## alpha-quartz SiO2, Sn on the Si site next to an interstitial Li atom, charge 0, spin 1/2, about C1 symmetry, nucleus: Sn with 4 O at 1.96 to 2.11 Å, part of the defect and with the most spin
hybrid DFT (HSE06) results
Voronoi atomic spin population ρ: 0.469 electrons
Ns↑ − Ns↓ in the atom's PAW sphere: 0.318 electrons
Np↑ − Np↓ in the atom's PAW sphere: 0.090 electrons
d-orbital spin population in the atom's PAW sphere: 0.015 electrons
f-electron spin density integrated over the atomic PAW sphere: 0.017 electrons